Simulation summary

crystal & symmetry & case & functional & result & experiment \\
\hline
zirconium pyrovanadate & P6_3/mmc, #194 & - & r2SCAN+U & calculated lowest direct bandgap 2.90 eV & ZrV2O7 (Pa-3): optical gap = 2.05 eV (ceramic, 298 K, UV-vis absorption) \\
LiYTe2 & P3m1, #156 & - & HSE06 & calculated lowest direct bandgap 3.00 eV & - \\
Sr2Ag2C12Se3 & P1, #1 & - & HSE06 & calculated band-gap energy 0.00 eV & - \\
LiTh6Pt3 & P6_3mc, #186 & non-spin-polarized & r2SCAN & formation enthalpy -0.63 eV per atom & - \\
LuRu2Si2 & I4/mmm & - & r2SCAN & theoretical density 8.93 g/cm^3; ΔE vs. competing phases -110 meV/atom; cohesive energy per atom 6.18 eV per atom; D(EF) 0.43 per eV per atom & - \\
K3Ti2F9 & Cm, #8 & - & r2SCAN+U & max. atomic moment 0.67 μB; spontaneous magnetization 0.00 T; energy of the lowest non-ferromagnetic order relative to the ferromagnetic state -10 meV per magnetic atom & - \\
K2PdC2 & P-3m1, #164 & - & PBEsol, Reuss's bound at 300 K & PBEsol Reuss bulk modulus KR at room temperature 24.5 GPa & - \\
LaAuSb2 & P4/nmm, #129 & - & r2SCAN & rigidity modulus 27 GPa; Young's modulus 71 GPa & - \\